Computed values

PET-OMAD-S (machine-learned potential) gives stannite AZTS (-0.5% biaxial strain in the (110) plane) a volume per atom of 22.1 Å³/atom. DFT (r2SCAN) gives monoclinic PtNi3Ti (space group Cm) an average distance from Ni to its 12 nearest neighbors of 2.588 Å and an average distance from Pt to its 12 nearest neighbors of 2.607 Å. hybrid DFT (HSE06) gives Cu2HgGeSe2Te2 (space group Fmm2) (+1.6% biaxial strain in the (010) plane, other dimensions held) (remark: doubtful) a computed E_g of 0.35 eV. DFT-PBEsol gives tetragonal Ti4Zr4SiGe3 (space group I4mm) a DOS within ~0.4 eV of E_F of 0.823 states/eV per atom, an arithmetic mean of the Voigt and Reuss shear moduli of 61.99 GPa, a Hill-averaged Young's modulus of 161.9 GPa, a maximum phonon frequency at Γ (simulation cell) of 347.9 1/cm, an E_mix (ref. ZrTiSi and ZrTiGe, both P4/nmm) of 0.067 meV atom⁻¹ and a VRH Poisson's ratio of 0.306. RPA@r2SCAN gives tetragonal La2AsTe (space group P4/mmm) a heat of formation of -1.67 eV per atom. DFT (r2SCAN) predicts that Mg4SSe2Te (space group P-4m2) (-1.6% uniaxial strain along [110]) has a static k value of 6.9. DFT (r2SCAN) predicts that monoclinic Zn3CdSe3Te (space group Cm) (-3% uniaxial strain along [001]) has a strain energy per atom of 4.286 meV atom⁻¹ and a uniaxial stress σ (positive in tension) of -1.758 GPa. DFT (r2SCAN) gives trigonal NaKCsSb (space group P-3m1) a heat of formation of -0.57 eV per atom.